Computed values

compound & system & method & remark & result \\
\hline
CHCHCCH on Ru(10$\bar{1}$1) & - & r2SCAN+rVV10//rev-vdW-DF2 & the same calculation in rev-vdW-DF2 missed its lab check & formation energy referenced to gas-phase CH$_{4}$ and H$_{2}$ 3.26 eV \\
SiH$_{3}$ adsorbed on the Si-terminated NiSi$_{2}$(111) surface & - & r2SCAN+rVV10//rev-vdW-DF2 & the same calculation in rev-vdW-DF2 missed its lab check & formation energy referenced to gas-phase SiH$_{4}$ and H$_{2}$ -0.75 eV \\
CH$_{3}$O adsorbate on the Mo(110) slab with a pre-existing adlayer of 2.3 Cp rings/nm² & in-plane cell area 1.75 nm² & optB88-vdW//rev-vdW-DF2 & the same calculation in rev-vdW-DF2 missed its lab check on clean surfaces & ΔE$_{f}$ (vs. CH$_{4}$(g), H$_{2}$O(g), H$_{2}$(g)) -0.52 eV \\
an interstitial O2 molecule in amorphous In-Ga-Zn oxide (In:Ga:Zn = 5:1:6) & at a site beside a void where it rests at charge 0 as a triplet O2 molecule, with O bonded to Zn at 2.27 Å, and O bonded to no metal, Fermi level at the conduction band minimum, against O2 gas & HSE06 & a learned potential made the glass; not checked against measurements, and a related check on crystals missed; without dispersion; one site in one model & formation energy at charge 0 1.17 eV; formation energy at charge -1 0.48 eV; formation energy at charge -2 0.10 eV \\
N_O in amorphous Ga-Zn oxide (Ga:Zn = 1:5) & parent site O, CN = 3: Ga 1.81 Å, Zn 1.86 Å, Zn 1.92 Å, Fermi level: CBM, references: ½N$_{2}$, ½O$_{2}$ & HISS & a learned potential made the glass; not checked against measurements, and a related check on crystals missed; one site in one model; includes a lasting rearrangement of the glass & formation energy at charge +1 5.62 eV \\
cyclo[CH(SiH$_{2}$)CHCHCHCH](ads) on Si-terminated MoSi$_{2}$(10$\bar{1}$1) (hexagonal phase) & - & rev-vdW-DF2 & this method missed its lab check & ΔE$_{f}$ (vs. SiH$_{4}$(g), CH$_{4}$(g), H$_{2}$(g)) 4.20 eV \\
HfCpN adsorbed on Hf/N-terminated HfN(100) & - & r2SCAN+rVV10//rev-vdW-DF2 & the same calculation in rev-vdW-DF2 missed its lab check; the program warned about an electronic state & formation energy relative to Hf(s), CH$_{4}$(g), NH$_{3}$(g) and H$_{2}$(g) 4.23 eV \\
N_O in amorphous In-Ga oxide (In:Ga = 1:1) & O site originally coordinated by two Ga (1.82, 2.01 Å) and two In (2.16, 2.20 Å), Fermi level at the CBM, relative to ½N$_{2}$ and ½O$_{2}$ & DD-PBE0 & a learned potential made the glass; not checked against measurements, and a related check on crystals missed; one site in one model; includes a lasting rearrangement of the glass & formation energy at charge -1 3.73 eV \\